## α-PbO2-type MgF$_{2}$ (010), 11.1 Å film
DFT (LDA) results
computed bandgap: 6.37 eV
observed: bulk MgF2 (P42/mnm): band gap = 12.2 eV

## fluorite-type PtSn$_{2}$, Pb substitutional on Pt, 1 in 8
OFR2 results
remark: doubtful: it includes the strain energy of another functional's geometry
substitution energy E$_{sub}$: 3.31 eV